Simulation summary

optB88-vdW gives GaMe3 adsorbed on bare C54-TiSi2(001) (coverage 0.64 per nm², reacted: split into GaC2H6 (on Si and Ti) and CH3 (on Si and Ti), 1 Ga-C bond opened) (remark: not checked against measurements; the thin slab distorts; the surface is metastable, as it has a lower form; other products may be lower) an energy change on reactive adsorption of the gas-phase molecule (negative if exothermic) of -2.16 eV.

HSE06 on r2SCAN+rVV10 geometries gives polar orthorhombic (Pca21) ZrO2 ((001) film at -3% biaxial strain, uniform polarization reversal with oxygen crossing the cation planes, through Pbcm) a calculated band gap Eg (at the transition state) of 5.3 eV.

harmonic transition-state theory on rev-vdW-DF2 gives the reaction Ru(C2H5)Cp(CO)2* → Ru(C2H5)(CO)2* + (Cp)* on Ru(0001) precovered with 7.5 NH per nm² (1.59 nm² cell) (remark: this method missed its lab check on clean surfaces' barriers; may be too fast, as any rise to the separated fragments isn't counted) a log10 of the forward rate coefficient in s⁻¹ at 200 °C of -2.8, a log10 of the forward rate coefficient in s⁻¹ at 300 °C of 0.3, a log10 of the forward rate coefficient in s⁻¹ at 400 °C of 2.5 and a log10 of the reactive sticking coefficient at 300 °C, neglecting site blocking by the layer of -2.9.

r²SCAN gives fcc Rh symmetric tilt Σ5 (310)/[001] GB with Ta solute (substituting for Rh 0.6 Å from the boundary plane, one solute atom per 0.91 nm²) (remark: this method missed its lab check) a dopant or impurity segregation energy, bulk Rh substitutional site as zero (negative if trapped) of 0.33 eV.

rev-vdW-DF2 predicts that adsorbed OH on bare Ir(111) (coverage 0.98 per nm², intact) (remark: the same calculation in r2SCAN+rVV10 missed its lab check) has an E_slab+ads − E_slab − E_ads,free of -2.80 eV.

GGA-PBEsol predicts that the band of the symmetric Mo-O stretch of O bonded to three Mo (mixed with the motion of the slab's own bonds; 8 modes per cell) on Mo(110), with half a layer of O in threefold hollows (2×1) (1.1 nm² cell) (remark: not checked against measurements) has an IR intensity per cell from the dynamic dipole normal to the surface of 34 km/mol.

GGA-PBEsol gives a pseudomorphic Ni film on Pt(111) (remark: the same calculation in r2SCAN+rVV10 missed its lab check on wetting) an incremental formation energy per atom of layer 1 vs. unstrained bulk metal (negative values indicate wetting) of 0.37 eV, an incremental formation energy per atom of layer 2 vs. unstrained bulk metal of 0.20 eV, an incremental formation energy per atom of layer 3 vs. unstrained bulk metal of 0.35 eV, a first-monolayer wetting energy per unit area relative to the bulk metal (negative = wetting) of 0.89 J m⁻², a −E_ads per atom for the first monolayer, relative to free atoms (positive = bound) of 5.09 eV and an energy cost per atom of placing the first monolayer in the second layer, with the substrate's top layer above it of -0.59 eV.

HSE06 on r2SCAN+rVV10 geometries predicts that an antipolar Pbca HfO2 (100) slab in vacuum (6 cation layers) (indexed on a 10.0 × 5.2 × 5.0 Å cell, with 1 × (O replaced by 2 Cl) on each face per 26 Å² cell) (remark: not checked against measurements; the k-mesh can miss a band edge) has an average ionization potential of the two surfaces of 8.32 eV, an electron affinity averaged over both surfaces of 3.79 eV and a calculated band gap Eg (counting any surface states) of 4.5 eV.

r2SCAN+rVV10 predicts that a Si atom (bonded to N and 3 C) of intact adsorbed SiMe3(NMe2) on clean Ge(100)-p(2×2) surface with asymmetric dimers (coverage 0.78 per nm²) has a bond length d(Si-N) of 1.83 Å, a smallest bond length d(Si–C) of 1.86 Å, a longest Si-C bond distance of 1.87 Å and a vertical offset Δz from the highest non-H atom of the pre-adsorption surface of 2.9 Å.

r²SCAN gives an O atom (of a hydroxyl; neighbours Zn at 1.91 Å (which has 4 O), Zn at 2.03 Å (4 O); H at 1.005 Å; 1.0 Å from the defect) at interstitial H (charge -1; as a hydroxyl; nearest metals Zn at 2.4 Å, Zn at 2.4 Å, Ga at 2.6 Å, In at 2.9 Å and In at 3.5 Å) in low-density amorphous structure of InGaZnO4 at 5.24 grams per cubic centimetre (remark: such values missed their lab check; a learned potential made the glass; it may ionize in a larger cell; metals trap two of the electrons, and in HSE06 such forms are almost never as stable as charge +1) a ¹⁷O quadrupole coupling constant (C_Q) of 4.63 MHz and an asymmetry parameter η of the electric field gradient tensor of 0.65.

rev-vdW-DF2//r2SCAN+rVV10 predicts that the reaction RuO4 → RuO3* + O* (dissociative adsorption) on adsorbate-free Pt(111) (1.07 nm² cell) (remark: r2SCAN+rVV10 missed its lab check on barriers; a structure isn't fully relaxed; its electronic state is in doubt) has an activation energy with respect to the adsorbed reactant of 0.64 eV.

HSE gives (Be, Zr)-codoped w-GaN with Be on 16.7% and Zr on 16.7% of cation sites (stress-free, one quasi-random Ga32Be8Zr8N48 cell) (remark: the same calculation in r2SCAN+rVV10 missed its lab check) an electronic dielectric constant in the basal plane of 5.54 and a high-frequency relative permittivity ε∞ along c of 5.67.

rev-vdW-DF2 gives gaseous AlC5H15N2, the monomer of Al2(NMe2)4(Me)2 (from the crystal with space group P21/c, 4 formula units per primitive cell, hypothetical packing copied from the Ga analogue, an ordered model of a disordered crystal) a total dipole moment of 0.15 D.

r2SCAN + spin-orbit coupling gives Heusler Pd2ZrAl in Fm-3m (r2SCAN structure) (remark: the lattice has imaginary phonons at 295 K in one or more functionals) a resistivity–mean free path product, constant-λ approximation of 11.3 ×10⁻¹⁶ Ω m².

HSE06+rVV10 on r2SCAN+rVV10 geometries predicts that one Li atom on free-standing monolayer 1T-PtSe2 with one Se vacancy in the upper face (remark: the same calculation in r2SCAN+rVV10 missed its lab check) has an E_bind at the most favourable binding site, free-atom reference, positive when bound of 2.90 eV, a penetration transition-state energy vs. free atom of -1.75 eV, an energy relative to an adatom on the pristine sheet at its deepest site of -0.91 eV and a transition-state energy for passing through the sheet, relative to an adatom on the pristine sheet of 0.25 eV.

r²SCAN gives cubic NiAl in Pm-3m (under a constant hydrostatic pressure of 4 GPa, in tension along [100], other stresses relaxed, stress and strain counted from the hydrostatic state) (remark: past the first instability in r2SCAN) a minimum phonon frequency over q-points commensurate with a small supercell at a tensile strain of 40% (excluding acoustic modes at Γ, imaginary given as negative) of 0.60 THz, a minimum phonon frequency over q-points commensurate with a small supercell at a tensile strain of 42.5% (excluding acoustic modes at Γ, imaginary given as negative) of -1.73 THz, a minimum phonon frequency over q-points commensurate with a small supercell at a tensile strain of 47.5% (excluding acoustic modes at Γ, imaginary given as negative) of -3.79 THz and a minimum phonon frequency over q-points commensurate with a small supercell at a tensile strain of 55% (excluding acoustic modes at Γ, imaginary given as negative) of -5.08 THz.

r2SCAN+rVV10 predicts that Mo(CO)6 adsorbed on bare CoSi2(111), ending in a Si-Co-Si trilayer (coverage 0.91 per nm², intact) (remark: not checked against measurements; at best metastable, as a reacted form is lower in r2SCAN+rVV10) has an E_slab+ads − E_slab − E_ads,free of -0.65 eV.

HSE06 at r2SCAN's lattice predicts that the complex formed by F in an interstitial position and C on a lattice site in Si (charge -1, Cs but nearly C2v symmetry) has an average distance between the defect C and its 2 neighbouring Si atoms in a supercell of 64 lattice sites sampled at a single k-point of 1.979 Å and a shortest F–Si bond length at the defect (64-site supercell, single k-point) of 1.823 Å.

transition-state theory on HSE06-D3(BJ)//r2SCAN+rVV10 predicts that the etch step (*N)SiF3 + HF(g) + H2O(g) → *NH + H2O(g) + SiF4(g) (HF breaking the last Si-N back bond, with H2O as the proton's relay; once the site has reacted with 2 HF; the site also has a dative bond to *NH2) on amorphous Si3N4 substrate covered with NH2 at 4.3 per nm² and NH at 4.3 per nm² (at the Si that starts bonded to F at 1.61, F at 1.61, F at 1.63, N at 1.72 and N at 2.15 Å, whose 1.72 Å bond breaks, 1.16 nm² cell) (remark: r2SCAN+rVV10 missed its lab check on barriers; a higher saddle may lie on the way; its edge-sharing tetrahedra may be unusually reactive; one patch of a glass that a learned potential made; one site of one small amorphous model; the surface is metastable, as it has a lower form) has a log10 of the rate constant in s⁻¹ for reaction from the adsorbed state at 25 °C of -11.8, a log10 of the rate constant in s⁻¹ for reaction from the adsorbed state at 250 °C of -1.8 and a log10 of the rate constant in s⁻¹ for reaction from the adsorbed state at 600 °C of 3.5.

rev-vdW-DF2 predicts that the band of the C-C stretch of CH3 bonded to C (mixed with the wag of CH2 bonded to C and Si; one mode per cell) at the reacting site after the step O-H* + Si(nPr)Cl3 → O-Si(nPr)Cl2* + HCl on α-cristobalite SiO2(101) slab bearing 4.9 single silanols (≡Si-OH) per square nanometer of surface (1.6 nm² cell) (remark: not checked against measurements; the product may have lower forms) has an IR intensity per cell from the dynamic dipole normal to the surface of 0.1 km/mol.

r2SCAN + harmonic transition-state theory gives P hopping between interstitial positions in tetragonal TiAl in P4/mmm (in the slowest direction, within the (001) plane) (remark: not checked against measurements; run without spin, though r2SCAN would give the crystal moments; most of the impurity would be trapped at vacancies, so a measured diffusivity would be lower) a log10 of the diffusion coefficient in m²/s at 100 °C of -28.8, a log10 of the diffusion coefficient in m²/s at 400 °C of -18.5, a log10 of the diffusion coefficient in m²/s at 800 °C of -13.7, a diffusion Ea (local Arrhenius slope, 400 °C) of 1.72 eV and a log₁₀ of the diffusivity prefactor in m²/s at 400 °C of -5.6.

r2SCAN+rVV10 gives a 180° ferroelectric domain wall lying in the (11-20) plane of wurtzite BN (the armchair inversion boundary, at -2% biaxial strain across the polar axis) a B mean bond length (domain interior) of 1.544 Å, a mean bond length of B at the wall of 1.535 Å and an average B bond length in the activated state for wall propagation of 1.531 Å.

HSE predicts that interstitial H in amorphous In-Ga-Zn oxide (In:Ga:Zn = 5:1:3) (168-atom sample no. 2) (remark: a learned potential made the glass; not checked against measurements; the RPA puts such levels lower in energy) has a (+1/-1) transition level below the conduction band minimum (most stable site for each charge state, hydride only for charge -1) of -1.02 eV and a (+1/-1) charge transition level below the conduction band minimum, between the most stable site of each charge state of -0.83 eV.

ωB97M-V//ωB97X-D3(BJ) predicts that gaseous IrHCl4 (remark: the singlet is spin-contaminated, so the true gap may be twice this; strong spin-orbit coupling is left out) has a S–T gap (E_singlet − E_triplet) of 21.1 kJ/mol.